formula, symmetry, method, remark, result
PdCuNiSn, Pmm2, PET-OMat-S (machine-learned potential), -, arithmetic mean of the Voigt and Reuss shear moduli 36.21 GPa; VRH-averaged elastic modulus E 100.0 GPa; Poisson's ratio (Voigt–Reuss–Hill average) 0.381; polycrystalline longitudinal elastic wave velocity vl 4.379 km/s; vt (polycrystal) 1.919 km/s; elastic Debye temperature θD 263.5 K
NbCu, Pm3̄m, GGA-PBEsol, doubtful, density of states N(E) averaged over approximately EF ± 0.2 eV 0.640 states/eV per atom